Computed values

[r2SCAN] VNb3O8 (#115): formation energy = -2.74 eV per atom
[r2SCAN] Be3SiO5 (#2): formation energy = -2.96 eV per atom
[r²SCAN+rVV10] Ga2ZnGeN4 (#31): formation energy = -0.56 eV per atom
[r2SCAN] ZnPd (#65): formation energy = -0.56 eV per atom
[optB86b-vdW] Hf2ScB2N2 (#194): formation energy = -1.62 eV per atom
[r2SCAN] NdCoC2 (Amm2): formation energy = -0.29 eV per atom
[r2SCAN] CuB3SeS3 (#12): formation energy = -0.31 eV per atom
[r2SCAN] Zr2CN (#166): formation energy = -1.53 eV per atom